Simulation summary

Task: estimate the DFT (LDA) result for a (0001) film of BaPb3 (about 14 Å thick, with Sb for the outermost Pb).
Answer: E_vac − E_F 3.65 eV

Task: estimate the DFT-r2SCAN result for ordered Zr2Se0.5S0.5 (C2/m) (remark: doubtful: the average over energy may be far from the value at the Fermi level itself, and can even change the other way).
Answer: electronic DOS in a window of about ±0.4 eV centered on the Fermi energy 0.543 states/eV per atom

Q: What does DFT-PBEsol give for Y2Sc2CSb2 (I4/mmm)?
A: The formation enthalpy is -1.01 eV per atom.

Q: What does DFT-PBEsol give for Mg2Rh4SnGe (P4/mmm)?
A: The electronic DOS in a window of about ±0.4 eV centered on the Fermi energy is 0.397 states/eV per atom.